Simulation summary

Calculations on a single Ag atom adsorbed on monolayer 1T-ZrS$_2$ with transition-state theory on rev-vdW-DF2 with r2SCAN+rVV10's prefactor (remark: the same calculation in r2SCAN+rVV10 missed its lab check on barriers; only a scale, as the barrier is under 3 kT) yield a jump rate per path along the easiest diffusion direction at 400 °C of 1.3e+11 s⁻¹.